First-principles data

Q: What does r2SCAN meta-GGA give for gamma-Cl₂Pd (temperature: 600, doping: 21)?
A: The conductivity effective mass m*c at 600 K for an electron concentration of 10²¹ cm⁻³ is 1.12 m₀, the Nv*K* at 600 K for an electron density of 10²¹ cm⁻³ is 1.5, the peak thermoelectric power factor (PF) for electrons along the most favorable axis at 600 K with a constant relaxation time of 10 fs is 31.4 μW/(cm K²), the conductivity effective mass m*c at 600 K for a hole concentration of 10²¹ cm⁻³ is 2.67 m₀, the complexity factor Nv*K* for p-type doping of 10²¹ carriers/cm³ at 600 K is 1.3 and the p-type PF_max (best axis, 600 K, τ = 10 fs) is 36.1 μW/(cm K²).

Q: What does r2SCAN meta-GGA give for BaPtH6 (R-3m) (temperature: 600, doping: 21)?
A: The conductivity effective mass m*c at 600 K for an electron concentration of 10²¹ cm⁻³ is 0.55 m₀, the Nv*K* at 600 K for an electron density of 10²¹ cm⁻³ is 6.4, the peak thermoelectric power factor (PF) for electrons along the most favorable axis at 600 K with a constant relaxation time of 10 fs is 96.7 μW/(cm K²), the conductivity effective mass m*c at 600 K for a hole concentration of 10²¹ cm⁻³ is 0.94 m₀, the complexity factor Nv*K* for p-type doping of 10²¹ carriers/cm³ at 600 K is 2.8 and the p-type PF_max (best axis, 600 K, τ = 10 fs) is 40.8 μW/(cm K²).